Simulation summary

Compound  Space group  Case  Theory  Energy of formation [eV/atom]
BiCo2GaO5  Cmcm  -  HSE06+D3  -1.5
ZnWSiN4  Pna21  -  r²SCAN  -0.6
Nb2O4(SeO3)  P-1  no spin  r2SCAN+rVV10  -2.2
FeCo4  I4/m  -  r²SCAN  -0.1
Mn₂SiTe₄  Pnma  -  r2SCAN+rVV10  -0.3
Ge₂Te  Cmcm  -  r²SCAN  0.0
Y₂CoMn₃O₈  Pm  -  r²SCAN  -2.6
CaMnFe₄O₈  R3m  -  r2SCAN+U  -1.9
Fe₂Ti₂O₇  C2/c  -  r2SCAN+U  -2.5
Bi₂FePdO₆  Pm  -  r2SCAN+U+rVV10  -1.3
BiScIrO6  P212121  -  r2SCAN+rVV10  -1.8
Mo₃CrC₃  Pmm2  -  r²SCAN  -0.1
Cr₄Si₃  R3̄  without spin polarization  r²SCAN  0.0
ZrGaSi₂  Pmma  -  r²SCAN  -0.5
NaCaAlIrO₆  P4/n  -  r²SCAN  -2.1
CrAl₄C₄  P6₃/mmc  -  r²SCAN  -0.1